Formula	Symmetry	Case	Functional	Intraband plasma energy ħω_p [eV]
Pt2ZnIn2Sn	P-4m2	wavelength: 633, thickness: 10	r2SCAN, from the optical spectrum	7.08
CaLu3Pd4	Im-3m	-	r2SCAN, from the optical spectrum	6.28
half-Heusler ScPtSn	-	-	r2SCAN, from the optical spectrum	4.30
BaPtAl2	Cmcm	-	r2SCAN, from the optical spectrum	3.72
Na5Bi4	I4/mmm	-	r2SCAN+rVV10, from the optical spectrum	6.76
YRu2As2	I4/mmm	wavelength: 633, thickness: 10	PBEsol, from the optical spectrum	4.02
Sr2Mg2In	Immm	wavelength: 350, thickness: 10	PBEsol, from the optical spectrum	3.58
LuYRh2	Fm-3m	wavelength: 633, thickness: 10	r2SCAN, from the optical spectrum	4.88
HfNbB3	Cmcm	-	r2SCAN+rVV10, from the optical spectrum	4.18
Hg2ZrCl5	I4/m	-	r2SCAN+D4, from the optical spectrum	2.35
MgPtGe	F-43m	wavelength: 532, thickness: 10	PBEsol, from the optical spectrum	7.09
ThTc3C	Pm-3m	wavelength: 633, thickness: 10	PBEsol, from the optical spectrum	5.78
MgPdAl	P4/nmm	-	r2SCAN, from the optical spectrum	6.36
CaAl4	I4/mmm	-	r2SCAN, from the optical spectrum	4.62
CaAuAl	Pnma	-	r2SCAN, from the optical spectrum	4.03
Th2SnTe	Fm-3m	-	r2SCAN+rVV10, from the optical spectrum	3.49
CaZn2Al3	P6/mmm	-	r2SCAN, from the optical spectrum	6.56
CaRh2B2	Fddd	-	r2SCAN, from the optical spectrum	2.40
TiV2C	I4/mmm	wavelength: 450, thickness: 10	PBE, from the optical spectrum	4.46
Ti5ZnSb3	P63/mcm	-	r2SCAN, from the optical spectrum	2.32
LiTlC4	Immm	-	r2SCAN+rVV10, from the optical spectrum	5.54
PdCu2	I4/mmm	wavelength: 850, thickness: 10	PBEsol, from the optical spectrum	6.64
KSrTa2O6	P4/mmm	wavelength: 633, thickness: 10	PBE, from the optical spectrum	3.78
ordered HgTaSe0.5S1.5	Pc	wavelength: 1016, thickness: 10	r2SCAN+rVV10, from the optical spectrum	3.18
BaMgTa2O6	Fm-3m	wavelength: 633, thickness: 200	PBEsol, from the optical spectrum	5.07
SrPt2Al2	I4/mmm	-	r2SCAN, from the optical spectrum	5.85
BaZnSi	P6_3/mmc	-	r2SCAN+rVV10, from the optical spectrum	2.15
Y5PdTe4	R-3m	-	r2SCAN, from the optical spectrum	2.74
SrYS2	P6_3/mmc	-	r2SCAN, from the optical spectrum	2.57
CsBrF	P4/mmm	-	r2SCAN, from the optical spectrum	3.42
Cs2Cu3Se3	Cm	-	r2SCAN+rVV10, from the optical spectrum	1.69
Cu2IrO3	C2/m	-	r2SCAN, from the optical spectrum	1.29